DFT results

compound; symmetry; case; method; result
HfNbCoSi2; C2/m, no. 12; point defect Zn_Si (next to 3 Co, 4 Hf, 1 Nb and 1 Si), 1 in 12; HSE12s; density of electronic states g(E) within roughly 0.4 eV on either side of the Fermi level 0.376 states/eV per atom
CaCuO2; P4/mmm, no. 123; point defect F_i^0, 32-atom cell; r²SCAN+D4; density of electronic states g(E) within roughly 0.4 eV on either side of the Fermi level 0.207 states/eV per atom
In2Ga2BAs5; I-4m2, no. 119; point defect Te_B, 1 in 5; PET-MAD-S 1.6 (machine-learned potential); substitutional energy -1.3 eV
NiSbAs; Pmn2_1, no. 31; point defect Sb_Ni^0, 24-atom cell; DFT-PBEsol; density of electronic states g(E) within roughly 0.4 eV on either side of the Fermi level 0.405 states/eV per atom
InSn2; -; thin (001)-oriented layer, about 7 Å thick, with Pb for the outermost Sn; sX-LDA; work function 3.8 eV
ordered Cd0.6Zn0.4S; Imm2, no. 44; point defect Vac_Cd^0 (site 1 of 2), 30-atom cell; DFT (r2SCAN); "mean radial displacement of the defect's first coordination shell (positive outward) -0.131 Å; maximum host-atom displacement 0.157 Å"
(0001)-oriented ScTi3In3 surface; P6_3/m, no. 176; 11.7 Å film; HISS; density of electronic states g(E) within roughly 0.2 eV on either side of the Fermi level 0.467 states/eV per atom
Co21Ga2B6; Fm-3m; -; optPBE-vdW; "density of electronic states g(E) within roughly 0.4 eV on either side of the Fermi level 1.203 states/eV per atom; spin polarization ratio near the Fermi energy -40.21 %; highest spin magnetic moment among all atomic sites 1.541 Bohr magnetons"
MnFe3Sn2F12; C2, no. 5; -; HISS; total magnetic moment per atom 0.9 μB/atom
Ti2Pd2GaSb; I-42d; Nb substituting for Ti, 25% Nb; BEEF-vdW; "calculated largest gap near EF 0.554 eV; calculated energy of the lowest unoccupied state relative to the highest occupied state 0.000 eV"
Sr2CuSi; R3m, no. 160; -; DFT-PBEsol; density of electronic states g(E) within roughly 0.4 eV on either side of the Fermi level 0.684 states/eV per atom
Zr5FeZn4; P4/mmm, no. 123; -; DFT-PBEsol; lowest optical phonon frequency at Γ (imaginary shown as negative) 40.43 1/cm